Calculated properties

Within WC, the tetragonal CoZrGe(100) surface in #129 (9.5 Å film) is found to have a WF of 3.54 eV. Within r²SCAN+rVV10, the hexagonal Ni3HfGe2(10-10) surface in #194 (10.5 Å film) is found to have a WF of 4.81 eV.